Calculated properties

We ran HSE06+D3 on orthorhombic Au2O(SeO3)2 (Pba2, orthorhombic) and found that its E_form is -0.33 eV atom⁻¹. We ran r²SCAN on ZrCo4Al (F-43m) and found that its E_form is -0.26 eV atom⁻¹. We ran r²SCAN on tetragonal BaLa2MnS5 (I4/mcm, tetragonal) and found that its E_form is -2.23 eV atom⁻¹. We ran r²SCAN on HfSnSi4O12 (C2/c) and found that its E_form is -2.90 eV atom⁻¹. We ran r²SCAN on Y3Sb5O12 (I-43m) and found that its E_form is -2.41 eV atom⁻¹. When monoclinic SrCaCoN2 (C2/m, monoclinic) is calculated with r²SCAN, the E_form is -0.69 eV atom⁻¹. We ran r²SCAN+D4 on hexagonal LaHg2 (P6/mmm, hexagonal) and found that its E_form is -0.60 eV atom⁻¹. When Sr5ZnTl4 (P4/mmm) is calculated with r²SCAN, the E_form is -0.44 eV atom⁻¹. We ran r²SCAN+rVV10 on cubic K3AsSe3 (P213, cubic) and found that its E_form is -1.07 eV atom⁻¹. When Pb2TeO5 (C2/c) is calculated with HSE, the E_form is -1.07 eV atom⁻¹. When hexagonal Mg2Tl (P-62m, hexagonal) is calculated with r²SCAN, the E_form is -0.06 eV atom⁻¹. We ran r²SCAN+rVV10 on monoclinic Cs2Sb4S7 (C2/c, monoclinic) and found that its E_form is -0.68 eV atom⁻¹.